r²SCAN+rVV10 gives C14H13IN2PdS (space group P-1) a volume of 11 Å³/atom.
DFT (r2SCAN) gives AgCuLa$_3$ (space group #63) a hydrostatic bulk modulus of 41.3 GPa.
DFT (r2SCAN) gives Ba$_3$O$_5$Sc$_2$Te (space group #123) an electron density of states mass of 0.96 m_e, an effective density of conduction states at 300 K of 2.4e+19 per cm³, a distance to the next conduction band of 0.58 eV, a hole mass of 0.79 m_e, a hole density of states mass of 5.1 m_e and an effective density of valence states at 300 K of 2.9e+20 per cm³.
DFT (r2SCAN) gives Zr3Mn2Pd (space group P4/mmm) a volume of 19 Å³/atom.
r²SCAN+U shifted to the HSE06 gap gives CoGaO$_6$Te (space group #15) a refractive index at 589 nm (along b) of 2.47, a refractive index at 589 nm (at 32° from a) of 2.49 and a refractive index at 589 nm (at 33° from c) of 2.60.
DFT (r2SCAN) gives Y2ScNi2 (space group C2/m) a mean Bader basin volume (Y) of 19.0 Å³, a mean Bader basin volume (Sc) of 13.7 Å³ and a mean Bader basin volume (Ni) of 26.8 Å³.
DFT (r2SCAN) predicts that SiSr (space group #62) has a field gradient Vzz (Sr) of 4.31 ×10²¹ V/m², a field gradient's asymmetry (Sr) of 0.13, a quadrupole coupling size (Sr) of 31.8 MHz, a highest NQR line (Sr) of 5.29 MHz, a field gradient Vzz (Si) of -3.43 ×10²¹ V/m² and a field gradient's asymmetry (Si) of 0.87.
DFT (r2SCAN) predicts that Co$_9$PdV$_2$ (space group #123) has a net magnetic moment of 0.9 μB/atom.
DFT (r2SCAN) gives the 119Sn Mössbauer parameters of Pd$_3$Sc$_2$Sn$_2$ (space group #160) a mean isomer shift against CaSnO3 or SnO2 of 1.56 mm/s.
r²SCAN + spin-orbit coupling predicts that Ca3AlAs3 (space group Pnma) has a valence spin splitting of 0.00 meV, a valence spin splitting coefficient α of 0.00 eV Å, a conduction spin splitting of 0.00 meV and a conduction spin splitting coefficient α of 0.00 eV Å.
DFT (r2SCAN) predicts that α-Mn-type Re$_{24}$Zr$_5$ has a mean Bader basin volume (Zr) of 12.2 Å³ and a mean Bader basin volume (Re) of 16.7 Å³.
r²SCAN+rVV10 gives C$_{10}$H$_{11}$ClO$_4$S (space group #4) a mean Bader charge (C) of 0.12 e, a mean Bader charge (H) of 0.09 e, a mean Bader charge (O) of -1.29 e, a mean Bader charge (S) of 3.23 e and a mean Bader charge (Cl) of -0.27 e.
r²SCAN+rVV10 gives PdTe2Se4I2 (space group P-1) an electrons per atom (filled shells, Se 4p) of 4.1, a band centre from the valence band top (filled shells, Se 4p) of -2.91 eV, an electrons per atom (filled shells, I 5p) of 5.3 and a band centre from the valence band top (filled shells, I 5p) of -2.00 eV.
r²SCAN+rVV10 predicts that C$_8$H$_{13}$NO$_3$S (space group #4) has an electron mass (along [10−1]) of 0.92 m_e, an electron mass (along b) of 1.6 m_e and an electron mass (at 14° from [101]) of 1.7 m_e.
DFT (r2SCAN) predicts that Y6PdSe2S3 (space group C2/m) has a bulk modulus of 84 GPa.
r²SCAN+rVV10 shifted to the HSE06 gap gives C$_{15}$H$_{15}$N$_5$O$_4$ (space group #2) a refractive index at 589 nm (nearly perpendicular to the bc plane) of 1.76, a refractive index at 589 nm (at 9° from c) of 2.61 and a refractive index at 589 nm (at 38° from b) of 5.24.
DFT (r2SCAN) gives RuSi$_2$TiY$_2$ (space group #115) a permittivity at 633 nm (ε1) of -1.2 and a permittivity at 633 nm (ε2) of 18.
DFT (r2SCAN) gives YbCo2Al8 (space group Pbam) a unscreened plasma energy of free electrons of 2.52 eV, a least unscreened plasma energy over polarisations of 1.26 eV, a lowest plasmon of 16.38 eV, a sunlight absorbed by an opaque piece of 44 %, a daylight through a 10 nm film of 20 % and a width of hyperbolic range of 0.00 eV.
r²SCAN+U predicts that Ac$_3$CoMn$_2$O$_9$ (space group #164) has a net magnetic moment of 0.7 μB/atom.
DFT (r2SCAN) predicts that Rh$_2$SiTi (space group #139) (remark: metallic, and in good metals electrons carry most of the heat) has a bulk over shear modulus of 3.29, a longitudinal sound speed of 6.22 km/s, a transverse sound speed of 2.89 km/s, a mean sound speed of 3.26 km/s, a Debye temperature of 406 K and a minimum lattice thermal conductivity of 1.2 W/(m K).
DFT (r2SCAN) gives Se$_6$Ti$_3$V (space group #148) a resistivity times mean free path along worst axis of 158 ×10⁻¹⁶ Ω m² and a spin polarisation of current of -90 %.
DFT (r2SCAN) predicts that AuCa$_2$Sn (space group #123) has a permittivity at 633 nm (ε1) of -6.4 and a permittivity at 633 nm (ε2) of 14.
r²SCAN+U gives Ba$_2$O$_6$Rb$_3$U (space group #12) a nearest neighbours (U–O) of 2.19 Å, a nearest neighbours (Ba–O) of 2.70 Å and a nearest neighbours (Rb–O) of 2.86 Å.
DFT (r2SCAN) predicts that CaPdTe (space group #194) has a states at the Fermi level of 0.004 per eV per atom.
r²SCAN+rVV10 gives C$_6$H$_8$Cl$_2$N$_4$O$_8$ (space group #14) a hole mass (along a) of 3.2 m_e.
DFT (r2SCAN) gives Ca$_4$InMg (space group #12) an elastic constant (C11) of 38.5 GPa, an elastic constant (C12) of 22.0 GPa, an elastic constant (C13) of 13.6 GPa, an elastic constant (C22) of 39.7 GPa, an elastic constant (C23) of 12.8 GPa and an elastic constant (C33) of 49.5 GPa.
r²SCAN shifted to the HSE06 gap + spin-orbit coupling gives AuF$_2$Rb (space group #194) a refractive index at long wavelengths of 1.58, an electronic permittivity of 2.49, a refractive index at 589 nm of 1.60, a birefringence at long wavelengths of 0.033, a birefringence at 589 nm of 0.046 and a Abbe number of 32.
DFT (r2SCAN) predicts that O$_4$PTl$_3$ (space group #173) has a mean Bader basin volume (Tl) of 32.0 Å³, a mean Bader basin volume (P) of 2.9 Å³ and a mean Bader basin volume (O) of 15.1 Å³.
DFT (r2SCAN) predicts that B$_2$HfV$_4$ (space group #65) has a mean Bader charge (Hf) of 1.65 e, a mean Bader charge (V) of 0.31 e and a mean Bader charge (B) of -1.45 e.
DFT (r2SCAN) predicts that O$_5$PaPbRb (space group #15) has a calculated least direct gap of 1.86 eV and a calculated band gap with spin-orbit coupling of 1.65 eV.
DFT (r2SCAN) gives InO$_4$V (space group #141) a mean Bader charge (In) of 2.11 e, a mean Bader charge (V) of 2.28 e and a mean Bader charge (O) of -1.10 e.
r²SCAN+rVV10 predicts that BaCdSbH (space group P4/nmm) has a distance to the next valence band of 0.14 eV.